DFT results

Compound	Symmetry	Functional	ΔE_f [eV/atom]	measured
IrCuGa2	P4/mmm	r²SCAN	-0.21	-
AlB2-type VB2	-	r²SCAN	-0.75	formation enthalpy = -203.76 kJ/mol (298 K)
ordered AlSb0.25As0.75	P-43m, no. 215	PET-OMAD-S (machine-learned potential)	-0.33	-
Ba4Cl5F3	P-43m, no. 215	PBEsol	-2.98	-
ordered YSe0.25S0.75	Pm-3m, no. 221	PBEsol	-2.07	-
K2NiF4-type K2ZnF4	-	PBEsol	-2.62	-
half-Heusler TiNiGe	F-43m, no. 216	r²SCAN	-0.76	-
AuAg2In	P-3m1, no. 164	PET-OMAD-S (machine-learned potential)	0.02	-